DFT results

formula & symmetry & theory & remark & Sn$_{3}$Si$_{2}$–Sn$_{3}$Ge$_{2}$ mixing energy (Imm2 endmembers as reference) [meV atom⁻¹] \\
\hline
Sn$_{6}$SiGe$_{3}$ & #44 & N12 & doubtful: it includes the strain energy of another functional's geometry & 1.303 \\
Sn$_{3}$SiGe & #44 & GFN1-xTB (tight binding) & - & -73.97 \\